Computed values

We ran rev-vdW-DF2 on F adsorbed on Si-terminated NiSi2(111) (F coverage 2.0 atoms/nm², lowest-energy site) and found that its maximum host-atom displacement is 0.04 angstrom and its elastic energy of the host crystal is 0.03 eV.

When H absorbed interstitially just under the (111) surface of Cu (8 H* per cell, areal density 15.8 nm⁻², weakest-binding one moved to its minimum-energy site in the first 2.15 Å under the surface, other H* staying adsorbed) is calculated with rev-vdW-DF2 (remark: metastable, as a structure with another adatom moved lies lower), the magnitude of the largest host-atom displacement from all H in the simulation cell is 0.20 angstrom and the energy cost of the host-lattice distortion caused by all H atoms in the cell together is 0.30 eV.

We ran rev-vdW-DF2 on H absorbed interstitially just under the (100) surface of Rh (1.7 H/nm², most stable site at depth ≤ 2.15 Å) and found that its maximum host-atom displacement is 0.09 angstrom and its elastic energy of the host crystal is 0.11 eV.

When atomic H on the Si-terminated tetragonal MoSi2(112) surface (the most weakly bound atom of an adsorbed layer of 9.7 H atoms/nm² (8 per cell), with the others left on the surface, most stable site) is calculated with rev-vdW-DF2, the magnitude of the largest host-atom displacement from all H in the simulation cell is 0.61 angstrom and the energy cost of the host-lattice distortion caused by all H atoms in the cell together is 0.40 eV.